First-principles data

* Ga4AlP5 in R3m: GGA-PBEsol bulk modulus B 86 GPa
* (100)-oriented O6V2W surface in P42/mnm, 7.0 Å thick: HSE12s (remark: doubtful: the run may have ended in a false, metastable or unconverged electronic or spin state) magnetic moment per atom 0.37 μB/atom
* BaS4Ti in C2/c: HSE (remark: doubtful) hole conductivity effective mass (directional harmonic mean) 1.107 m₀
* PdAl2 in Fm-3m, Li substituting for Pd, 1 in 8: MACE-MPA-0 (machine-learned potential) energy of substitution 2.59 eV
* N3NbTiW in P-6, neutral vacancy on the Nb sublattice (V_Nb), 36-atom supercell: GGA-PBEsol electronic density of states near the Fermi level (within about 0.4 eV) 0.217 states/eV per atom
* BaEu2NiO5 in Immm, La substituting for Ba, 1 in 4: r²SCAN electronic density of states near the Fermi level (within about 0.4 eV) 0.471 states/eV per atom, spin polarisation of the electronic states near the Fermi level 99.47 %, max. atomic spin moment m_s 6.094 μ_B
* Ba2MgCu3As4 in P-4m2, neutral Cu vacancy (5-fold site), 30-atom cell: r²SCAN electronic density of states near the Fermi level (within about 0.4 eV) 0.278 states/eV per atom
* Ag3PSe4 in Pmn21: HSE calculated E_g 1.46 eV
* In4Ga4SSe7 in Cm, Fe substituting for Ga (site 1 of 4), 1 in 8: HSE06+D3(BJ) energy of substitution 1.12 eV
* Ag2CaN2Rh2Sr3 in Fmmm: r²SCAN density 5.825 g/cm³, average nearest-neighbor distance 2.472 Å, lattice parameter a 7.590 Å, cell length b 10.53 Å, unit-cell edge length c 10.74 Å, average distance d_avg from Ca to the 2 nearest atoms 2.566 Å
* AsGa4P2Sb in Cm: PET-OMat-S (machine-learned potential) atomic volume 23.8 A^3/atom
* As3Rh6SbSr in P-6m2, neutral vacancy on the Rh sublattice (V_Rh) (4-fold site), 33-atom supercell: HSE electronic density of states near the Fermi level (within about 0.4 eV) 0.375 states/eV per atom
* (010)-oriented AsBa2GaSn surface in P21/m, 6.9 Å thick: HSE12 calculated lowest direct band-gap energy E_dir 0.296 eV
* (110)-oriented AuBiO2 surface in P21/m, 9.2 Å thick: r²SCAN average nearest-neighbor distance 2.036 Å, extent of the slab's atomic coordinates along the surface normal 9.206 Å, shortest nearest-neighbor distance 1.947 Å
* CaGeRhSi2 in I4mm: rMS-RPBEl electronic density of states near the Fermi level (within about 0.4 eV) 0.364 states/eV per atom
* (010)-oriented AlNaSe2 surface in C2/c, 13.2 Å thick: r²SCAN electron affinity 2.78 eV
* Co2Ge2ScZn in P-3m1, Ni-on-Co substitution (Ni_Co), 1 out of 12: LDA electronic density of states near the Fermi level (within about 0.4 eV) 0.673 states/eV per atom
* Ag7Pt5 in Pm, neutral Pt on the Ag site (Pt_Ag) (site 3 of 7), Pt-rich environment, 36 atoms per supercell: TM (remark: doubtful: it includes the strain energy of another functional's geometry) formation energy 0.20 eV
* ZrFe4Si2 in P42/mnm, (001) surface, 3.7 Å film: PBEsol+SOC magnetic moment per atom 1.47 μB/atom
* NbSe6Te2W3 in Pm, Ta-on-W substitution (Ta_W) (site 1 of 3), 1 out of 6: HSE (remark: doubtful: it includes the strain energy of another functional's geometry) energy of substitution -0.90 eV
* LaPdSi in P63/mmc, (11-20) surface, 6.3 Å film: GGA-PBEsol E_surf 1.44 J/m^2
* KHBr2 in P63/mmc, (11-20) surface, 10.2 Å film: r²SCAN+rVV10 E_surf 0.15 J/m^2
* NbTe4 in C2/c, Cd-on-Nb substitution (Cd_Nb), 1 out of 6: GGA-PBEsol calculated gap between the highest occupied and lowest unoccupied levels 0.000 eV
* 6R-Se2Ta, Cu-on-Ta substitution (Cu_Ta) (site 1 of 2), 1 out of 8: r²SCAN+D3(BJ) lattice parameter a 3.488 Å, unit-cell edge length c 37.65 Å, ⟨d⟩ from the doped site to its 6 NNs 2.544 Å, lattice volume change on a per-atom basis 0.724 %